Q: What does DFT (r2SCAN) give for Zr substituting for Ti in Ti6PdSn in Pm-3 (1 in 24)?
A: The lattice constant a is 5.151 Å, the mean distance from the doped site to its 14 nearest neighbours is 3.034 Å and the change in volume per atom is 1.172 %.

Q: What does GAM give for Si_P (site 3 of 3) in Ga4Al3P3Sb4 in R3m (with 16.7% silicon) (remark: doubtful)?
A: The net spin moment of the cell is 0.100 μB and the largest spin moment on one atom is 0.012 μB.

Task: estimate the DFT (r2SCAN) result for Mg6RhBi2 in P-62m.
Answer: lattice constant a 8.125 Å, lattice constant c 3.583 Å, density 5.404 g/cm³, mean distance to the nearest neighbour 2.798 Å and shortest distance between two atoms 2.620 Å

Q: What does HSEsol give for ZnHfO3 in R-3 (remark: doubtful)?
A: The hole mass (harmonic mean over directions) is 1.473 m_e.

Q: What does TM give for BaMgBiF in P4/nmm?
A: The mean electron mass is 0.32 m_e.

Task: estimate the r2SCAN+rVV10 result for the (11-20) surface of Ti3MoC4 in R-3m (4.6 Å film).
Answer: surface energy 3.9 J/m2

Q: What does vdW-DF-cx give for the indium monobismuthide (010) surface in Pmmn (thickness t = 14.1 Å) (remark: doubtful: it includes the strain energy of another functional's geometry)?
A: The surface energy is 0.6 J/m2.

Task: estimate the hybrid DFT (HSE06) result for the (010) surface of Mg2PtAg3O6 in C2/m (13.8 Å film).
Answer: work function 5.4 eV

Task: estimate the DFT-PBEsol result for N substituting for O (site 3 of 5) in ZnMoO4 in C2/m (1 in 16).
Answer: net spin moment of the cell 1 μB and largest spin moment on one atom 0.623 μB

Task: estimate the HSE06+D3 result for a 2D form of magnesium diiodide in P3m1 (thickness of 2 layers).
Answer: ionization energy 7.1 eV

Task: estimate the hybrid DFT (HSE06) result for Y2HoCs3Se6 in C2/m (remark: doubtful: it includes the strain energy of another functional's geometry).
Answer: energy of mixing from HoCsSe2 and YCsSe2 in the R-3m structure 4.165 meV/atom

Task: estimate the BLYP result for Hf4C3S in R-3m.
Answer: density of states within about 0.4 eV of the Fermi level 0.317 states/eV per atom